## CoNi₄O₈ (space group C2/m, No. 12)
r2SCAN+U results
average Bader charge of Ni: 1.48 e
average Bader charge of Co: 1.49 e
average Bader charge of O: -0.93 e

## CdSnGeAsP (space group P1), 119Sn Mössbauer spectrum
r2SCAN results
Sn isomer shift δ (vs. CaSnO₃ or SnO₂): 2.20 mm/s
quadrupolar splitting for Sn: 1.27 mm/s
Vzz(Sn): -15.2 ×10²¹ V/m²
(Vxx − Vyy)/Vzz at the Sn site: 0.22

## Al₇Nb₆ (space group R3̄m, No. 166)
r2SCAN results
nearest-neighbour Nb–Nb distance: 2.47 Å
nearest-neighbour Al–Al distance: 2.55 Å
dNN(Nb–Al): 2.84 Å

## PaNiKS₃ (space group Cmcm, No. 63)
r2SCAN shifted to the HSE06 gap results
index of refraction along a at a wavelength of 589 nm: 3.64
refractive index at 589 nm for light polarized along b: 2.74
real part of the refractive index for E ∥ c at 589 nm: 4.31

## Pd₃BaSb₂ (space group C2/m, No. 12), antimony-121 Mössbauer spectra
r2SCAN results
average isomer shift relative to InSb: 0.88 mm/s

## AuAg₂Ca₃ (space group Cmmm, No. 65)
r2SCAN results
unscreened Drude ħω_p: 6.09 eV
lowest principal unscreened plasma frequency: 5.97 eV
position of the lowest plasmon resonance: 10.31 eV
−ε1/ε2 at 633 nm: 0.78
absorptance averaged over the solar spectrum in the opaque limit: 30 %
light transmittance τv of a 10 nm layer: 48 %

## Np₂LiKBr₈ (space group P1̄, No. 2)
r2SCAN+U results
saturation magnetisation μ_0M_s: 0.22 T

## Cu₂Ni₃La (space group Cmmm, No. 65)
r2SCAN results
CIELAB lightness L*: 83
CIE 1976 a* coordinate: 1
yellowness (b*): 3
C* (CIELAB color): 3

## C₄H₅ON₂I (space group P1̄, No. 2)
r2SCAN+rVV10 shifted to the HSE06 gap results
index of refraction at 589 nm for light polarized 24° from the c-axis: 1.59
refractive index n at 33° from [100] (λ = 589 nm): 1.86
real part of the refractive index at 589 nm with the electric field 13° off the b axis: 1.97

## Ag₂RuY₃ (space group P4/mmm, No. 123)
r2SCAN results
Vzz(Ru): 2.48 ×10²¹ V/m²
(Vxx − Vyy)/Vzz at the Ru site: 0.00
absolute value of eQV_zz/h at the ruthenium nucleus: 27.6 MHz
highest Ru NQR frequency: 8.28 MHz
Vzz(Ag): -1.11 ×10²¹ V/m²
(Vxx − Vyy)/Vzz at the Ag site: 0.00

## PuK₂CsCl₆ (space group R3, No. 146)
r2SCAN+U results
cell volume per atom: 36.9 Å³/atom

## RuCdCsCl₆ (space group C2, No. 5)
r2SCAN+rVV10 results
hole effective mass along [001]: 6.2 m0
effective hole mass parallel to b: 26 m0

## NpZnO₄ (space group Cmmm, No. 65)
r2SCAN results
effective hole mass parallel to b: 19 m0
hole effective mass along [001]: 29 m0
mh* (∥ a): 46 m0

## Pt₃Na₄O₈ (space group R3̄m, No. 166)
r2SCAN results
CBM effective mass: 1.40 m0

## Sr₂Cs₂AsP (space group P4mm, No. 99)
HSE06 results
theoretical minimum direct band gap: 1.99 eV
theoretical Eg (with SOC): 1.82 eV

## MgC₂O₄·2H₂O (space group Fddd, No. 70)
r2SCAN+rVV10 results
average Bader volume per Mg atom: 4.6 Å3
average Bader volume per H atom: 1.8 Å3
average Bader volume per C atom: 5.5 Å3
average Bader volume per O atom: 17.2 Å3

## AcCuOS (space group P4/nmm)
HSE06 results
theoretical minimum direct band gap: 2.82 eV
theoretical Eg (with SOC): 2.78 eV
theoretical lowest direct bandgap including spin-orbit interaction: 2.78 eV

## MoTi₃As₄ (space group P3̄m1, No. 164)
r2SCAN results
Vzz(Mo): -8.63 ×10²¹ V/m²
(Vxx − Vyy)/Vzz at the Mo site: 0.04
absolute value of eQV_zz/h at the molybdenum nucleus: 4.59 MHz
highest Mo NQR frequency: 1.38 MHz

## Ca2Pd3Au (space group R-3m)
r2SCAN results
shear modulus μ: 41.0 GPa
elastic modulus: 109 GPa
ν: 0.32
ρ_calc: 8.53 g/cc
bulk modulus: 103 GPa
Ranganathan–Ostoja-Starzewski anisotropy index: 0.44

## Sn₂GaIn₅ (space group Pbam, No. 55)
r2SCAN results
number of electrons in occupied 4p states per Ga atom: 1.8
centroid of the occupied Ga 4p PDOS (EF = 0): -3.95 eV
number of electrons in occupied 5s states per Sn atom: 1.6
centroid of the occupied Sn 5s PDOS (EF = 0): -6.42 eV
number of electrons in occupied 5p states per Sn atom: 2.3
centroid of the occupied Sn 5p PDOS (EF = 0): -3.16 eV

## Zr2Ru (space group P4/mmm)
r2SCAN results
shear modulus μ: 69.3 GPa
elastic modulus: 178 GPa
ν: 0.29
ρ_calc: 8.20 g/cc
bulk modulus: 139 GPa
Ranganathan–Ostoja-Starzewski anisotropy index: 0.28

## Ga₆CuIr₅ (space group P2/m, No. 10)
r2SCAN results
CIELAB lightness L*: 77
CIE 1976 a* coordinate: 1
yellowness (b*): 5
C* (CIELAB color): 5

## CuRh₂Sc₃ (space group P4/mmm, No. 123)
r2SCAN results
theoretical band gap: 0.00 eV

## GaPd₂Sb (space group P2₁/c, No. 14)
r2SCAN results
absolute value of eQV_zz/h at the antimony nucleus: 126 MHz
highest Sb NQR frequency: 36.2 MHz

## MgAg4Ga3 (space group C2/m)
r2SCAN results
volume-normalized absorption cross section of a small nanosphere in water (400–700 nm): 9.9 μm²/μm³
volume-normalized absorption cross section of a small nanosphere in water (700–1350 nm): 2.1 μm²/μm³

## Fe₅La₂B₄ (space group Fmmm, No. 69)
r2SCAN results
free-carrier plasma frequency: 2.48 eV
r.m.s. Fermi speed: 3.21 ×10⁵ m/s
ρλ: 26.7 ×10⁻¹⁶ Ω m²
minimum unscreened plasma frequency: 1.88 eV
ωp,max: 3.09 eV
ρ × λ (best axis): 18.0 ×10⁻¹⁶ Ω m²

## A-site-ordered perovskite Cr₄Cu₃CeO₁₂
r2SCAN+U results
average Bader charge of Ce: 2.34 e
average Bader charge of Cu: 1.25 e
average Bader charge of Cr: 1.93 e
average Bader charge of O: -1.15 e

## C₂₄H₁₆Cu₄N₃₀ (space group P1̄, No. 2)
r2SCAN+rVV10 results
elastic stiffness C11: 36.7 GPa
elastic stiffness C12: 17.9 GPa
elastic stiffness C13: 15.7 GPa
elastic stiffness C22: 21.0 GPa
elastic stiffness C23: 7.7 GPa
elastic stiffness C33: 24.7 GPa

## Zn₂La₃Ca (space group Pmc2₁, No. 26)
r2SCAN results
resistivity–mean free path product along the worst axis: 39.3 ×10⁻¹⁶ Ω m²

## MoV₄Hf (space group F4̄3m, No. 216)
r2SCAN results
theoretical Eg (with SOC): 0.00 eV

## Au₆Cu (space group P4/mmm, No. 123)
r2SCAN results
number of electrons in occupied 3d states per Cu atom: 9.8
centroid of the occupied Cu 3d PDOS (EF = 0): -2.34 eV
number of electrons in occupied 5d states per Au atom: 9.8
centroid of the occupied Au 5d PDOS (EF = 0): -4.21 eV

## Al₄Cu₂LaSi (space group Pmm2, No. 25)
r2SCAN results
R at λ = 450 nm: 58 %
R at λ = 550 nm: 56 %
R at λ = 633 nm: 55 %
R at λ = 650 nm: 56 %